crystal; space group; case; method; remark; result
AlAs7In7P; Pmm2; neutral In-on-As antisite (In_As) (site 7 of 7), 32-atom cell; DFT-PBEsol; -; calculated energy separation between the highest filled and lowest empty states 0.000 eV
CdHg3MgTe5; Cm; -; DFT (r2SCAN); -; calculated energy separation between the highest filled and lowest empty states 0.174 eV
SbSe2; -; Bi substitutional on Sb (Bi_Sb) in a sheet, 1 in 12; hybrid DFT (HSE06); -; calculated energy separation between the highest filled and lowest empty states 0.000 eV
Al3InN3P; Pm; Sb substitutional on P (Sb_P), 1 in 4; hybrid DFT (HSE06); doubtful: the k-points may have missed a band edge, or a crossing of bands; calculated energy separation between the highest filled and lowest empty states 0.113 eV
GaIn7Sb8; P-4m2; Ge substitutional on Sb (Ge_Sb) (site 4 of 4), 12.5% Ge; DFT (r2SCAN); -; calculated energy separation between the highest filled and lowest empty states 0.000 eV
HfPdSi; Pnma; -; DFT (r2SCAN); -; calculated energy separation between the highest filled and lowest empty states 0.000 eV
Cu3PSe4; Pmn21; B substituting for Cu (site 2 of 2), 8.33% B; SOGGA; -; calculated energy separation between the highest filled and lowest empty states 0.000 eV
F6NiRh; R-3; -; HSEsol; -; "calculated energy separation between the highest filled and lowest empty states 1.839 eV; maximum local spin moment 1.794 μ_B"
Cd2S3TeZn2; P3m1; P substitutional on Te (P_Te) (next to 1 Cd and 3 Zn), 1 in 6; r2SCAN+D4; -; calculated energy separation between the highest filled and lowest empty states 0.000 eV
beta-NOTa; P2_1/c; Cr substitutional on Ta (Cr_Ta), 1 in 8; DSH; -; "calculated energy separation between the highest filled and lowest empty states 0.493 eV; net spin magnetization integrated over the cell 1 μ_B; maximum local spin moment 2.067 μ_B"
GeS2; I-42d; Nb substitutional on Ge (Nb_Ge), 1 in 10; DD-r2SCANH; -; "calculated energy separation between the highest filled and lowest empty states 2.284 eV; net spin magnetization integrated over the cell 1 μ_B; maximum local spin moment 0.594 μ_B"
Pb10S9Se; C2/m; neutral vacancy on the S sublattice (V_S) (site 1 of 5), 40-atom cell; DFT (LDA); -; calculated energy separation between the highest filled and lowest empty states 0.098 eV
F6RuTl; R-3; Ir substitutional on Ru (Ir_Ru), 1 in 4; hybrid DFT (HSE06); -; "calculated energy separation between the highest filled and lowest empty states 1.792 eV; net spin magnetization integrated over the cell 11 μ_B; maximum local spin moment 1.903 μ_B"
AlKS2; C2; Sn substitutional on Al (Sn_Al) (site 2 of 2), 1 in 8; DD-RSH-CAM; -; "calculated energy separation between the highest filled and lowest empty states 2.770 eV; net spin magnetization integrated over the cell 1 μ_B; maximum local spin moment 0.249 μ_B"
chalcostibite CuSbS2; Pnma; Pd substituting for Sb, 1 in 8; DFT-PBEsol; -; calculated energy separation between the highest filled and lowest empty states 0.000 eV
MgZn5SeTe5; P3m1; Au substituting for Mg, 1 in 4; DSH; -; calculated energy separation between the highest filled and lowest empty states 0.000 eV
TaAs2; C2/m; -; hybrid DFT (HSE06); -; calculated energy separation between the highest filled and lowest empty states 0.000 eV
CaO4S; I4_1/a; neutral vacancy on the S sublattice (V_S), 24-atom cell; PBE0; -; "calculated energy separation between the highest filled and lowest empty states 3.268 eV; net spin magnetization integrated over the cell 2 μ_B; maximum local spin moment 0.510 μ_B"
ZrSnS4; P1; Bi substituting for Sn (site 1 of 2), 1 in 4; r2SCAN+D3(BJ)-ATM; -; calculated energy separation between the highest filled and lowest empty states 0.000 eV
As5BGa4; R3m; neutral vacancy on the Ga sublattice (V_Ga) (site 3 of 4), 70-atom cell; DFT-PBEsol; -; calculated energy separation between the highest filled and lowest empty states 0.000 eV
Au2F8Sn; -; Hg substitutional on Au (Hg_Au) in a sheet, 1 in 6; hybrid DFT (HSE06); -; "calculated energy separation between the highest filled and lowest empty states 2.002 eV; net spin magnetization integrated over the cell 1 μ_B; maximum local spin moment 0.540 μ_B"
AgO7ScV2; C2; neutral vacancy on the O sublattice (v_O) (site 3 of 4), 33-atom cell; DD-PBE0; -; "calculated energy separation between the highest filled and lowest empty states 1.893 eV; net spin magnetization integrated over the cell 2 μ_B; maximum local spin moment 0.749 μ_B"
HfSTe; P21/m; N substituting for S, 1 in 8; HSE06+D3(BJ); -; calculated energy separation between the highest filled and lowest empty states 0.000 eV
As2CuIn3Se2; P-4m2; neutral As-on-Cu antisite (As_Cu), 32-atom cell; DFT-PBEsol; -; calculated energy separation between the highest filled and lowest empty states 0.000 eV